Calculated properties

Calculations on SrAg6F8 (R-3) with GGA-PBEsol (remark: doubtful: it relaxed to a cell whose proportions differ from the given one's by over 8%) yield a directionally averaged hole effective mass (harmonic mean) of 4.117 mₑ.
With HSE06, we obtain for KCO2H (Cmcm) (-2% biaxial strain in the (100) plane) a longest K bond length in the first coordination shell of 3.516 Å and a (100) out-of-plane strain of 1.227 %.
Calculations on LiMgCoPb (F-43m) with GGA-PBEsol (remark: doubtful) yield a magnetic moment per atom of 0.05 μ_B/atom.
Calculations on Fe1 Ni4 Pd4 (C2/m) with EAM (force field) yield a V/N of 13.0 Å3/atom.
With GGA-PBEsol, we obtain for Sr6TeS4Se (C2/m) (at 1.5 GPa) a directionally averaged hole effective mass (harmonic mean) of 0.471 mₑ.
Calculations on Co2 Cu3 Mo3 (R32) (constrained to the Mo3Rh2Cu3 lattice) with MACE-MPA-0 (machine-learned potential) yield a G_Hill of 55.76 GPa, an E_VRH of 146.1 GPa, an elastic modulus C11 of 186.2 GPa, an elastic modulus C12 of 79.78 GPa, an elastic modulus C13 of 99.50 GPa and an elastic modulus C33 of 236.8 GPa.
Calculations on Co1 Cr1 Pt6 (P4mm) with PBEsol+DMFT yield a largest persistent d-electron local moment in the paramagnet of 3.029 Bohr magnetons and a maximum instantaneous local moment of a d shell of 3.408 Bohr magnetons.
Calculations on Al1 In1 O3 (R3c) ((0001) in-plane biaxial strain of -1%) with rev-vdW-DF2 yield a directionally averaged hole effective mass (harmonic mean) of 2.295 mₑ.
Calculations on As1 Hf4 Rh4 Sb3 (P-43m) with SevenNet-l3i5 (machine-learned potential) yield a ΔE_f of -0.92 eV per atom.
Calculations on Be2 Cd3 S1 Se4 (I-4m2) (constrained to the Be2Zn3SSe4 lattice) with GGA-PBEsol yield an average nearest-neighbor distance of 2.307 Å and a ⟨d_NN⟩ (Cd site, 4-fold coordination) of 2.484 Å.
Calculations on K2 S4 Sr1 Zn2 (C2/m) with PET-MAD-S 1.6 (machine-learned potential) yield a ΔE_f of -1.49 eV per atom.
Calculations on H4 Pr2 Se1 (R-3m) with GGA-PBEsol yield a magnetic moment per atom of 0.57 μ_B/atom.
Calculations on N2 Sc1 Zr1 (P4/mmm) with r²SCAN yield a D(E) averaged from about 0.2 eV below to about 0.2 eV above E_F of 0.216 states/eV per atom and a mean Fermi speed of 8.928 10⁵ m/s.
With HSE06, we obtain for a free-standing 2D crystal of S2 Sn1 a calculated minimum direct energy gap of 2.732 eV.
With mBEEF, we obtain for Au1 Cd4 In2 Ir1 (P-6m2) a calculated band gap of 0.00 eV.
With GGA-PBEsol, we obtain for Ba3 Ca1 O10 Ti4 (I4/mmm) (constrained to the Ba3EuTi4O10 lattice) a calculated band gap of 0.00 eV.